{"compound": "alpha-quartz SiO₂", "system": "Cr on the Si site, lowest-energy configuration for each charge state", "method": "HSE06", "remark": "the supercell may bias an open shell's anisotropy; not checked against measurements", "transition level above the valence band top at a hydrostatic volume change of -1.5% (+1/0) [eV]": 1.559, "transition level above the valence band top at a hydrostatic volume change of +1.5% (+1/0) [eV]": 1.519, "transition level above the valence band top at -2% biaxial strain in the (001) plane (+1/0) [eV]": 1.587, "transition level above the valence band top at +2% biaxial strain in the (001) plane (+1/0) [eV]": 1.479, "transition level above the valence band top at -1% strain under uniaxial stress along [100] in the most favourable orientation (+1/0) [eV]": 1.547, "transition level above the valence band top at +1% strain under uniaxial stress along [100] in the most favourable orientation (+1/0) [eV]": 1.514}
{"compound": "CoCl2(10-14)", "system": "reaction Co* + Cl* + HI(g) → CoI* + HCl(g) at a top Co atom (originally bonded to 5 Cl), 1.49 nm² cell", "method": "HSE06-D3(BJ)//r²SCAN+rVV10", "remark": "not checked against measurements", "reaction energy of the ligand's uptake [eV]": -0.23}
{"compound": "SiH3(NMe2) adsorbed on Si(100)-(2×1), with one OH and one H on each dimer, and every OH on the same side of the row", "system": "associative (non-dissociative) adsorption at 0.85 nm⁻²", "method": "RPBE-D3//r²SCAN+rVV10", "remark": "not checked against measurements", "adsorption energy (negative if bound) [eV]": -0.55}
{"compound": "amorphous InGaZnO4 of low density (5.24 g/cm³)", "system": "O atom (bonded to 1 In and 2 Zn; 2.93 Å from the defect) at interstitial H (charge -1; as H on metal; nearest metals Zn at 1.7 Å, Zn at 1.8 Å, Zn at 3.5 Å, Ga at 3.6 Å and In at 3.7 Å)", "method": "HSE06 on r²SCAN geometries", "remark": "such values missed their lab check; a learned potential made the glass; usually not the lowest form at this charge; includes a lasting rearrangement of the glass", "quadrupole coupling C_Q of ¹⁷O [MHz]": 3.63}